Simulation summary

compound & case & method & remark & result \\
\hline
Ru(0001) with 1.0 O per nm² on its terrace & etch step *RuO3 + *O → RuO4(g) (the Ru is an adatom, and takes O from the terrace), 1.01 nm² cell & transition-state theory on RPBE//r2SCAN+rVV10 & not checked against measurements; a higher saddle may lie on the way; the products lie above the transition state; the saddle may be that of another motion & decimal logarithm of the rate constant for surmounting the barrier (s⁻¹) at T = 25 °C -2.4; decimal logarithm of the rate constant for surmounting the barrier (s⁻¹) at T = 250 °C 4.3; decimal logarithm of the rate constant for surmounting the barrier (s⁻¹) at T = 600 °C 7.9 \\
In-Zn-O in the amorphous phase (In:Zn at. ratio 1:5) & O atom (bonded to 1 In and 3 Zn; to 4 Zn without the defect; 2.11 Å from the defect) at an O vacancy (charge +2; the missing O was bonded to 2 In and 2 Zn; nearest metals In at 1.8 Å, Zn at 2.2 Å, Zn at 2.5 Å, In at 2.9 Å and Zn at 3.2 Å) & DFT-r2SCAN & not checked against measurements; a learned potential made the glass; without the cell's charged background, about 0.2 eV higher per unit of positive charge; with the core hole its sign may differ & initial-state O 1s core-level binding energy shift relative to the O average in the defect-free film 0.11 eV; defect-induced initial-state shift in the O 1s binding energy of the same atom 0.34 eV \\
slab of Si(111) whose top-layer atoms are each capped with one H & etch step (*Si)GeH3 + HF(g) + H2O(g) → *SiH + GeH3F(g) + H2O(g) (HF breaking the last Ge-Si back bond, with H2O as the proton's relay), 1.15 nm² supercell & r2SCAN+rVV10 & this method missed its lab check on barriers; the saddle covers only part of the step & barrier height ΔE‡ above the adsorbed pre-reaction complex 1.92 eV; ΔE‡ measured from the separated reactants 1.18 eV; reverse activation barrier with respect to the adsorbed final state 1.67 eV \\
H2/OH:4H-SiC(0001), with each top-layer Si bonded to a single OH & adsorbed without dissociation, 1.02/nm² & RPBE-D3//r2SCAN+rVV10 & not checked against measurements; an idealized termination & adsorption energy (negative if bound) -0.07 eV \\
gaseous WCl5 & - & PBE0-D3(BJ) & spin-orbit coupling is treated only roughly & permanent dipole moment 0.67 D; HOMO energy (E_HOMO) -6.97 eV; calculated HOMO/LUMO gap, ΔE(H-L) 2.32 eV; zero-point energy 16.9 kJ mol⁻¹; S° at 298 K 407 J/(mol K) \\
an isolated pair of neutral B and K atoms & lowest electronic state found, spin-unrestricted & scalar-relativistic Hartree-Fock & unlike r2SCAN's & net number of unpaired spins at a separation of 0.25 Å 2; net number of unpaired spins at a separation of 0.3 Å 2; net number of unpaired spins at a separation of 0.35 Å 2; net number of unpaired spins at a separation of 0.4 Å 2; net number of unpaired spins at a separation of 0.45 Å 2; net number of unpaired spins at a separation of 0.5 Å 2 \\
thermal ALD of Co on Co(0001) using Co(CO)3(NO) and HCOOH & doses: 10 Pa for 2 s then 100 Pa for 10 s, with 5 s purges & a mean-field microkinetic model on RPBE//rev-vdW-DF2 (worse than guessing on published processes) & this model missed its lab check; the model has no sink for the precursor's carbon, so any that stays limits growth; self-limited growth & net growth per cycle of cobalt at a deposition temperature of 300 °C 1.7 atoms/nm² \\
W(CH2)(CH3)(a) → W(CH3)(a) + CH2(a) at the Si-terminated WSi2(112) surface, tetragonal polymorph & - & harmonic transition-state theory on rev-vdW-DF2 & this method missed its lab check on barriers; the surface itself rearranges & log10 kb (s⁻¹ per site, unit coverages) at 300 °C 3.9 \\